r2SCAN meta-GGA run on ordered Hg0.5Zn0.5S (Pmn2_1, no. 31) (remark: doubtful: two programs disagree under PBEsol) finished: mean lattice thermal conductivity at 300 K with a single isotope of each element = 1.572 W/(m K)
HSE12s+SOC run on zirconium selenide Zr2Se (P4/nmm, no. 129) finished: density of states within about 0.2 eV of the Fermi level = 0.396 states/eV per atom
DD-RSH-CAM run on cadmium thioindate (CdIn2S4) (I-42m, no. 121), fixed CdIn2Se4 cell finished: computed band gap = 2.70 eV; vs experimental value: unstrained CdIn2S4 (spinel, Fd-3m): band gap 2.2 eV (298 K, indirect)
r2SCAN+D3(BJ) run on ordered SnS1.25Te0.75 (P3m1, no. 156) finished: bulk modulus = 31 GPa
WC run on Sc-La-Zn-In compound ScLaZnIn (F-43m, no. 216) finished: density of states within about 0.2 eV of the Fermi level = 0.936 states/eV per atom, mean Fermi velocity = 2.720 10⁵ m/s
r2SCAN meta-GGA run on ordered In0.6Al0.4As (I-4m2, no. 119) finished: energy of formation = -0.47 eV/atom
HSE06 hybrid DFT run on SnCaKRbO4 (P2/m, no. 10), +1.5% (001) biaxial strain finished: computed band gap = 3.67 eV
DFT (PBEsol) run on B3GaN4 (P3m1) finished: computed band gap = 2.94 eV
PET-OMAD-S (machine-learned potential) run on lanthanum aluminum carbide La2Al3C (Imm2, no. 44) finished: lowest optical phonon at the zone centre (negative if imaginary) = -108.3 cm⁻¹
DFT (PBEsol) run on gallium aluminum nitride Ga3Al4N7 (R3m, no. 160) finished: static permittivity = 9.3
SCAN run on ordered AlAs0.6Sb0.4 (Imm2, no. 44) finished: computed band gap = 0.95 eV
DFT (PBEsol) run on calcium strontium antimonide CaSrSb (I4/mmm, no. 139) finished: shear modulus (Hill average) = 23.18 GPa, Young's modulus (Hill average) = 55.90 GPa, elastic constant C11 = 55.73 GPa, elastic constant C12 = 9.58 GPa, elastic constant C13 = 17.84 GPa, elastic constant C33 = 95.07 GPa
HISS+SOC run on La2SSeH2 (P-3m1, no. 164), fixed Y2SSeH2 cell finished: computed smallest direct gap = 3.469 eV
MACE-MPA-0 (machine-learned potential) run on Ti2Sn2TeS3Se4 (P1) finished: volume = 31.3 Å³/atom
DFT (PBEsol) run on CsKAsF6 (P3m1) finished: lowest optical phonon at the zone centre (negative if imaginary) = 44.77 cm⁻¹
rSCAN run on L10 MnPd (P4/mmm), +2% uniaxial strain along [001] finished: density of states within about 0.4 eV of the Fermi level = 0.343 states/eV per atom, largest spin moment on one atom = 4.117 μB; vs experimental value: unstrained MnPd (CuAuI type, P4/mmm): ordered moment 4.4 μB (for Mn, 298 K, neutron diffraction)